According to r2SCAN with HSE06 band edges, a N antisite on the O site in CdGaON (Pca21) has a (0/−) acceptor level above the valence band of 0.99 eV and a (0/−) acceptor level below the conduction band of 0.67 eV.
According to HSE06, a Zn antisite on the Se site in Y2ZnSe4 spinel has a (2+/+) double donor level above the valence band of 1.00 eV, a (2+/+) double donor level below the conduction band of 0.06 eV, a (+/0) donor level above the valence band of 1.04 eV and a (+/0) donor level below the conduction band of 0.01 eV.
At the HSE06 level, the Se self-interstitial in yttrium selenide fluoride (YSeF) (P21/m) shows a (0/2−) transition level above the valence band of 2.08 eV and a (0/2−) transition level below the conduction band of 0.98 eV.
At the r2SCAN+rVV10 with HSE06 band edges level, Rb vacancy in Rb3Pr3P4S16 (P-1) (site 2i at 0.11 0.19 0.25) (remark: further charges may be stable; 4f levels left out) shows a (0/−) acceptor level above the valence band of 0.84 eV and a (0/−) acceptor level below the conduction band of 2.43 eV.